According to HSE06+D3(BJ), trigonal ordered ZrTe0.25Se1.75 (space group P3m1) (remark: doubtful: it includes the strain energy of another functional's geometry) has a formation energy referenced to the P-3m1 phases of ZrTe2 and ZrSe2 of 7.221 meV/atom. According to r2SCAN, trigonal C1 N2 Ru2 Ti1 (space group P-3m1) has a (ρλ)_c of 10.62 10⁻¹⁶ Ω m². According to r2SCAN, orthorhombic SrCaPt2Ge6 (strontium calcium platinum germanide) (space group Amm2) (with the lattice vectors of BaSrPt2Ge6) has a lowest zone-center optical phonon frequency (negative if imaginary) of 74.04 cm^-1. According to SOGGA11, monoclinic intermetallic Y2ScPt6Pd3 (space group C2/m) ((010)-plane biaxial strain: -0.75%) has an average volume per atom of 17 Å³/atom. According to PBEsol, monoclinic YSc3Ga2N6 (yttrium scandium gallium nitride) (space group P2/m) has an average volume per atom of 11 Å³/atom. At the PET-OMat-S+D3(BJ) (machine-learned potential) level, orthorhombic Al3 As2 N1 (space group Cmc2_1) shows a heat of formation of -0.7 eV/atom. According to vdW-DF, cubic Cl6 Cs1 Ge1 K1 (space group F-43m) (remark: without LO-TO splitting) has a top zone-centre optical mode of 272 cm^-1. According to LC-ωPBE, tetragonal ordered Sc0.5Al0.5N (space group P-4m2) has a theoretical band-gap energy of 8.5 eV.